Computed values

Task: estimate the r²SCAN result for N19 Ti13 W4 (space group P-3m1).
Answer: net magnetic moment μ 0.00 Bohr magnetons per atom

Task: estimate the r²SCAN result for Ba4 O1 Sb2 (space group Pcca).
Answer: net magnetic moment μ 0.00 Bohr magnetons per atom

Task: estimate the HSE result for Hf1 La2 O5 (space group Pnma).
Answer: net magnetic moment μ 0.00 Bohr magnetons per atom

Q: What does HSE give for Hf1 Se3 Te1 Zr1 (space group C2/m)?
A: The net magnetic moment μ is 0.00 Bohr magnetons per atom.

Task: estimate the r²SCAN result for Sr<sub>2</sub>ZnSi<sub>2</sub>O<sub>7</sub> (strontium zinc silicate) (space group P-42<sub>1</sub>m).
Answer: net magnetic moment μ 0.00 Bohr magnetons per atom

Task: estimate the r2SCAN+rVV10 result for tetragonal scheelite BVO.
Answer: net magnetic moment μ 0.00 Bohr magnetons per atom

Task: estimate the r²SCAN result for Au1 Lu1 O5 Zn3 (space group R3m).
Answer: net magnetic moment μ 0.00 Bohr magnetons per atom

Q: What does r2SCAN+rVV10 give for Mo1 Si6 Ta2 (space group C222)?
A: The net magnetic moment μ is 0.00 Bohr magnetons per atom.

Task: estimate the HSE result for Ca2 O8 Zr3 (space group P-1).
Answer: net magnetic moment μ 0.00 Bohr magnetons per atom

Task: estimate the r²SCAN result for Ni1 P40 Si19 Zn20 (space group P1).
Answer: net magnetic moment μ 0.03 Bohr magnetons per atom

Q: What does HSE give for TbS<sub>2</sub> (terbium disulfide) (space group P2<sub>1</sub>/c) (remark: 4f moments left out)?
A: The net magnetic moment μ is 0.00 Bohr magnetons per atom.

Q: What does r2SCAN+rVV10 give for O8 Pr7 Te2 (space group I4mm) (remark: 4f moments left out; the magnetic order is undecided)?
A: The net magnetic moment μ is 0.04 Bohr magnetons per atom.

Task: estimate the r²SCAN result for Ga1 I1 Se1 (space group I4<sub>1</sub>/a).
Answer: net magnetic moment μ 0.00 Bohr magnetons per atom

Q: What does HSE give for Al1 In1 O3 (space group C2/m)?
A: The net magnetic moment μ is 0.00 Bohr magnetons per atom.

Task: estimate the r²SCAN result for B1 Mo1 Os1 W1 (space group Cmc2<sub>1</sub>).
Answer: net magnetic moment μ 0.00 Bohr magnetons per atom

Q: What does r²SCAN give for VPt (space group P4/mmm)?
A: The net magnetic moment μ is 0.00 Bohr magnetons per atom.

Task: estimate the r²SCAN result for N20 Ti19 (space group P4/mmm).
Answer: net magnetic moment μ 0.00 Bohr magnetons per atom

Task: estimate the r2SCAN+rVV10 result for Lu2S3 (space group Pnma).
Answer: net magnetic moment μ 0.00 Bohr magnetons per atom

Q: What does r2SCANh give for Ba1 Pd1 Se1 (space group Cmcm)?
A: The net magnetic moment μ is 0.00 Bohr magnetons per atom.

Q: What does r²SCAN give for B9 Cs1 Hf3 (space group P-3m1)?
A: The net magnetic moment μ is 0.00 Bohr magnetons per atom.

Task: estimate the r²SCAN result for As1 S5 Sc6 (space group C2/m).
Answer: net magnetic moment μ 0.00 Bohr magnetons per atom

Task: estimate the r2SCAN+rVV10 result for Na2SO4 (space group Fddd).
Answer: net magnetic moment μ 0.00 Bohr magnetons per atom

Task: estimate the r²SCAN result for Cd1 La3 Li1 O6 (space group R-3c).
Answer: net magnetic moment μ 0.00 Bohr magnetons per atom

Task: estimate the r²SCAN result for Co3Ga2Ge (space group Pmma) (remark: the magnetic order is undecided).
Answer: net magnetic moment μ 0.26 Bohr magnetons per atom

Task: estimate the r²SCAN result for Ge3 Si3 Ti10 (space group P-62m).
Answer: net magnetic moment μ 0.00 Bohr magnetons per atom

Task: estimate the r²SCAN result for Ba3 O9 Y4 (space group R3).
Answer: net magnetic moment μ 0.00 Bohr magnetons per atom

Task: estimate the r²SCAN result for Pd1 Sr1 Te1 (space group P2<sub>1</sub>3).
Answer: net magnetic moment μ 0.00 Bohr magnetons per atom

Task: estimate the r2SCAN+U+rVV10 result for F30 Sn3 Ti5 (space group P1).
Answer: net magnetic moment μ 0.00 Bohr magnetons per atom

Q: What does r²SCAN give for Al2 Cs1 K1 Si2 (space group P4mm)?
A: The net magnetic moment μ is 0.00 Bohr magnetons per atom.

Q: What does r²SCAN give for Sc2GeO5 (space group C2/c)?
A: The net magnetic moment μ is 0.00 Bohr magnetons per atom.

Task: estimate the r²SCAN result for CsIr10Zn4Al4As2 (space group P4/mmm).
Answer: net magnetic moment μ 0.00 Bohr magnetons per atom

Task: estimate the HSE06+D3 result for WS<sub>2</sub> (tungsten disulfide) (space group P6<sub>3</sub>/mmc).
Answer: net magnetic moment μ 0.00 Bohr magnetons per atom